Calculated properties

When a surface Hf atom (bonded to 6 O, and to F of the adsorbate; 1.2 Å below the adsorbate-free surface's top heavy atom) beside intact adsorbed hexafluorobutadiene on clean (-111) face of HfO2 in the monoclinic phase (areal coverage of 0.76 per square nanometer) is calculated with PBEsol ΔSCF on r2SCAN+rVV10 geometries (remark: its lab check passed, but had no case like this; its calibration, in a metal, may not carry over; at best metastable, as a reacted form is lower; less sure for a transition metal in a compound), the binding energy Eb of the hafnium 4f7/2 level with respect to the vacuum level of the surface without adsorbates (calibrated to one measured line) is 21.54 eV.